## Bi1 Cl4 Dy3 O4 (space group No. 99)
HSE06 results
remark: 4f levels left out
calculated smallest direct gap: 5.74 eV

## Hf1 N4 Zr2 (space group No. 62)
HSE06 results
calculated smallest direct gap: 1.96 eV
calculated band gap including spin-orbit coupling: 1.96 eV